Calculated properties

Ge₇C [P4̄3m], neutral germanium-site vacancy (next to 4 Ge), supercell of 32 atoms, under carbon-rich conditions; DFT (r2SCAN); defect formation energy: 2.0 eV
CuAlTe₂, neutral aluminum-site vacancy in a sheet, 36-atom cell, μ_i = μ_i(pure element); r²SCAN+D3(BJ) (remark: doubtful); defect formation energy: 2.0 eV
MgNi2Al [Fm-3m], neutral Al-on-Mg antisite, 32-atom cell, from the pure elements; hybrid DFT (HSE06) (remark: doubtful: it includes the strain energy of another functional's geometry); defect formation energy: -1.2 eV
TaNb14Sn [P4/mmm], neutral Nb vacancy (site 4 of 5), 32-atom cell, from the pure elements; MACE-MPA-0 (machine-learned potential); defect formation energy: 2.3 eV
Heusler LiNi₂Ge, neutral germanium-site vacancy, 32-atom cell, μ_i = μ_i(pure element); DFT (PBEsol); defect formation energy: 3.6 eV
Zr2TiSe6, neutral Ti-on-Zr antisite in a sheet, 36-atom cell, from the pure elements; hybrid DFT (HSE06) (remark: doubtful: it includes the strain energy of another functional's geometry); defect formation energy: 0.9 eV
PdNi₂S₄ [I4₁/amd], neutral nickel antisite on the palladium site, 28-atom cell, μ_i = μ_i(pure element); PET-OMat-S (machine-learned potential); defect formation energy: -0.2 eV
HfSe [P63/mmc], neutral Hf vacancy, 36-atom cell, Se-rich; DFT (r2SCAN); defect formation energy: -1.9 eV
Ba₃Pt₇Cu₂ [R3̄m], neutral platinum antisite on the copper site, 36-atom cell, μ_i = μ_i(pure element); r²SCAN+SOC (remark: doubtful: it includes the strain energy of another functional's geometry); defect formation energy: 0.0 eV
Ga₆AlAsSb₆ [Imm2], neutral aluminum antisite on the antimony site (site 2 of 3), 28-atom cell, μ_i = μ_i(pure element); DFT (LDA) (remark: doubtful: it includes the strain energy of another functional's geometry); defect formation energy: 1.5 eV
In₂Ga₅P₆As [P1], neutral phosphorus-site vacancy (site 1 of 6), 42-atom cell, μ_i = μ_i(pure element); hybrid DFT (HSE06) (remark: doubtful: it includes the strain energy of another functional's geometry); defect formation energy: 3.1 eV
LiTcF₆ [Fm3̄m], neutral lithium antisite on the technetium site, 32-atom cell, μ_i = μ_i(pure element); OFR2 (remark: doubtful: it includes the strain energy of another functional's geometry); defect formation energy: 8.0 eV
HfTiMoCu [P4mm], neutral molybdenum-site vacancy, 32-atom cell, μ_i = μ_i(pure element); PET-OMAD-S (machine-learned potential); defect formation energy: 1.7 eV
ZrFe₁₂ [Immm], neutral nitrogen interstitial defect, supercell of 26 atoms, under iron-rich conditions; SevenNet-l3i5 (machine-learned potential); defect formation energy: -1.1 eV
SiGe [P4₁22], neutral silicon antisite on the germanium site, supercell of 64 atoms, under silicon-rich conditions; TPSS (remark: doubtful: it includes the strain energy of another functional's geometry); defect formation energy: 0.0 eV
RuRhPt₆ [P4/mmm], neutral ruthenium antisite on the rhodium site, 32-atom cell, μ_i = μ_i(pure element); DFT (PBEsol); defect formation energy: 0.4 eV
Ag₃CuIn₈ [P422], neutral copper antisite on the silver site (site 1 of 3), 24-atom cell, μ_i = μ_i(pure element); DFT (PBEsol); defect formation energy: 0.1 eV
Ca₄NBiSe [Cmcm], neutral calcium-site vacancy (site 3 of 3), 28-atom cell, μ_i = μ_i(pure element); hybrid DFT (HSE06) (remark: doubtful: it includes the strain energy of another functional's geometry); defect formation energy: 4.6 eV
BaH₄O₃ [Pmc2₁], neutral hydrogen-site vacancy (site 3 of 3), 32-atom cell, μ_i = μ_i(pure element); DFT (r2SCAN); defect formation energy: 3.0 eV
TiNiSi₄ [C2/m], neutral nickel antisite on the silicon site (next to 1 Ni, 3 Si and 3 Ti), 36-atom cell, μ_i = μ_i(pure element); DFT (r2SCAN); defect formation energy: 0.3 eV
SnGe6Si9 [Pm], neutral Sn-on-Si antisite (site 2 of 9), 32-atom cell, from the pure elements; DFT (LDA) (remark: doubtful: it includes the strain energy of another functional's geometry); defect formation energy: 0.3 eV
TiMnPd₁₄ [P4/mmm], neutral hydrogen interstitial defect, 32-atom cell, μ_i = μ_i(pure element); MACE-MPA-0 (machine-learned potential); defect formation energy: -0.2 eV
BaSrCoWO₆ [F4̄3m], neutral barium-site vacancy, 40-atom cell, μ_i = μ_i(pure element); DFT (r2SCAN) (remark: not the ground state; doubtful: the reference from which the result counts may be unsound); defect formation energy: 5.9 eV
Ni7Si [Fm-3m], neutral C interstitial, 32-atom cell, Ni-rich; DFT (PBEsol); defect formation energy: 1.5 eV